Calculated properties

magnesia (MgO), Oᵢ defect, μ_tot(q = 0) = 0 μB, μ_tot(q = -1) = 1 μB by HSE06 (remark: one charge is never the lowest (negative U); such barriers missed their lab check, and real ones can be far lower) -> classical hole trapping barrier from configuration-coordinate potential energy curves, defect charge -1 before capture 0.76 eV
zinc-blende GaAs in F-43m, Si on As's site next to a vacancy of As, charge +1, spin 1/2, about Cs symmetry, nucleus: Ga with 4 As at 2.45 to 2.48 Å, 4.03 Å from the atom with the most spin by PBEsol on HSE06 geometries (remark: this charge is never the stable one) -> site spin magnetisation (Voronoi-cell integration) 0.016 electrons
decomposition of adsorbed Al(N(CH₃)₂)2 to Al(N(CH₃)₂)* + N(CH₃)₂* on the Al-terminated Ni₂Al₃(101̄1) slab by r²SCAN+rVV10//rev-vdW-DF2 (remark: the same calculation in rev-vdW-DF2 missed its lab check) -> energy barrier for the surface reaction from the adsorbed initial state 0.87 eV
amorphous In-Ga-Zn oxide (In:Ga:Zn = 2:3:1), O atom (bonded to 2 Ga and 1 Zn; 2.87 Å from the defect) at an O vacancy (charge 0; the missing O was bonded to 1 In and 2 Ga; nearest metals Ga at 1.5 Å, In at 1.9 Å, Ga at 2.4 Å, Ga at 3.3 Å and Ga at 3.7 Å) by r²SCAN (remark: such values missed their lab check; a learned potential made the glass) -> ¹⁷O quadrupole coupling constant (C_Q) 5.25 MHz, EFG tensor asymmetry 0.38
reaction Al(CH3CH(CH2)CH3)(iPr-amd)* → Al(CH3CH(CH2)CH3)* + iPr-amd* on Al/Cu-terminated θ-CuAl2(101), iPr-amd: N,N'-diisopropylacetamidinate by r²SCAN+rVV10//rev-vdW-DF2 (remark: this method puts whole depositions too far uphill) -> energy of reaction with all species adsorbed separately 0.43 eV
monoclinic hafnium dioxide, C_O-La_Hf, charge +2, spin 1/2, on the O site with 3 Hf at a mean 2.08 Å, about C1 symmetry, nucleus: La with 7 O at 2.23 to 2.90 Å, part of the defect, 3.22 Å from the atom with the most spin by HSE06 (remark: the isotropic part lacks core polarization) -> eigenvalue of the ¹³⁹La hyperfine interaction tensor with the smallest absolute value 7.26 MHz, principal ¹³⁹La hyperfine coupling of second-largest magnitude 7.72 MHz, largest-magnitude principal value of the ¹³⁹La hyperfine tensor 21.2 MHz
gaseous AlCl2(NHMe), name: dichloro(methylamido)aluminium by G0W0@ωB97X-D3(BJ)//ωB97X-D3(BJ) (remark: not checked against measurements) -> IE of occupied level 2, numbered from the top with degenerate levels merged 11.9 eV, IE of occupied level 3, numbered from the top with degenerate levels merged 12.2 eV, IE of occupied level 4, numbered from the top with degenerate levels merged 12.4 eV, IE of occupied level 5, numbered from the top with degenerate levels merged 12.6 eV, IE of occupied level 6, numbered from the top with degenerate levels merged 13.1 eV, IE of occupied level 7, numbered from the top with degenerate levels merged 13.5 eV
(0001)-oriented wurtzite Al₀.₆₇Sc₀.₃₃N between shorted (111)-oriented platinum electrodes, 8 cation planes thick, ordered alloy with zigzag chains of the rarer cation, fcc Pt strained to fit the film, single domain, with 1/3 F added for each outermost cation at its top interface, polarized toward the top interface by TASK on r²SCAN+rVV10 geometries (remark: the same calculation in HSE06 missed its lab check) -> electron SBH at the interface on the tail side of the polarization vector 2.22 eV, electron barrier Φe at the interface with positive bound polarization charge 1.30 eV, hole barrier Φh at the interface with negative bound polarization charge 1.50 eV, Schottky barrier for holes ΦBp (P toward the contact) 2.42 eV
c-boron nitride, Ni_B defect, μ_tot(q = -1) = 2 μB, μ_tot(q = -2) = 1 μB by HISS -> configuration coordinate displacement ΔQ for the -1/-2 transition 0.63 amu^½ Å, largest shift in atomic position between the relaxed -1 and -2 charge states 0.06 Å
amorphous In-Ga-Zn oxide (In:Ga:Zn = 1:4:1), Ga atom (bonded to 4 O and 1 H; to 4 O without the defect; 1.92 Å from the defect) at an O vacancy holding one H (charge -1; as H on metal; the missing O was bonded to 1 In and 2 Ga; nearest metals In at 1.8 Å, Ga at 1.8 Å, Ga at 2.4 Å, Ga at 3.2 Å and Ga at 3.3 Å) by r²SCAN (remark: not checked against measurements; a learned potential made the glass; metals trap two of the electrons, and in HSE06 such forms are almost never as stable as charge +1; without the cell's charged background, about 0.2 eV higher per unit of positive charge; with the core hole its sign may differ) -> Ga 1s binding energy shift in the initial-state approximation, relative to the Ga mean in the pristine film 0.00 eV, initial-state Ga 1s core-level binding energy shift relative to the same atom in the defect-free structure -0.06 eV
rutile titania, Al_Ti-Hᵢ, charge 0, atom: O with 2 Ti at 1.89 to 1.96 Å and 1 Al at 1.91 Å, 1.9 Å from the defect by r²SCAN ΔSCF (remark: such values missed their lab check) -> change in oxygen 1s binding energy from its perfect-crystal value 0.00 eV, O 1s initial-state CLS vs. defect-free bulk -0.23 eV, ΔEB(O 1s) due to final-state effects (vs. the pristine host) 0.23 eV
reaction Ru(dmpd)2* + O* → Ru(dmpd)* + CH3C(CH2)CHC(CH3)CH2O* on Ru(0001) precovered with 5.0 O per nm², 1.59 nm² cell, dmpd: 2,4-dimethylpentadienyl by harmonic transition-state theory on r²SCAN+rVV10//rev-vdW-DF2 (remark: the same calculation in rev-vdW-DF2 missed its lab check on clean surfaces' barriers; the barrier may be far too high, as the path may not begin at the reactant's lowest pose; the path may rise further; only an estimate, as no saddle converged; may be too fast, as any rise to the separated fragments isn't counted) -> log10 of the forward rate constant in site⁻¹ s⁻¹ at 200 °C and unit coverages 1.3, log10 of the forward rate constant in site⁻¹ s⁻¹ at 300 °C and unit coverages 3.6, log10 of the forward rate constant in site⁻¹ s⁻¹ at 400 °C and unit coverages 5.3